DFT results

the O-decorated V_N near the interface between Si₃N₄ and the polar GaN surfaces (6.0 Å deep in GaN, interface 2, N-face (0001̄) GaN/Si₃N₄) was studied in HISS (remark: one site in one model; not checked against measurements), where its oxygen binding energy (positive when bound, relative to the free atom) for a charge-conserving reaction at q = +1 equals 8.13 eV, its O BE w.r.t. isolated atom (Fermi level at GaN VB maximum, positive = bound) equals 6.70 eV, its binding energy relative to an isolated O atom with the Fermi level at midgap of GaN (positive = bound) equals 8.13 eV and its binding energy relative to an isolated O atom with the Fermi level at the conduction band minimum of GaN (positive = bound) equals 7.30 eV.